Simulation summary

sapphire (aluminum(III) oxide), Bi on the Al site, charge +1, spin 1/2, about C3 symmetry, nucleus: Bi with 6 O at 2.08 to 2.22 Å, part of the defect and with the most spin
functional: HSE
remark: the isotropic part lacks core polarization
²⁰⁹Bi isotropic hyperfine coupling constant A_iso: 30483 MHz
anisotropic ²⁰⁹Bi hyperfine constant b (A∥ = a + 2b): 39.0 MHz